[ωB97M-V//r²SCAN+rVV10] non-crystalline Ta2O5 with 4.7 surface OH groups per square nanometer, reaction [C4H9S]* + HfCl4 → Cl* + [C4H9S]HfCl3* at a full inhibitor layer of butanethiol (bound by BuSH + OH* → C4H9S* + H2O; 3.1 per nm²), less one molecule per cell,, in-plane cell area 1.27 nm² (remark: not checked against measurements; an unconfirmed saddle; one patch of a glass that a learned potential made; the slab has a lower form): apparent barrier (transition state vs. separated reactants) = -1.16 eV, activation energy E_a referenced to the adsorbed state = 0.77 eV